DFT results

lutetium scandium gold oxide (LuScAu2O6) (space group P2/m, No. 10) / rMS-RPBEl (remark: doubtful: it includes the strain energy of another functional's geometry) / E_form: -1.62 eV atom⁻¹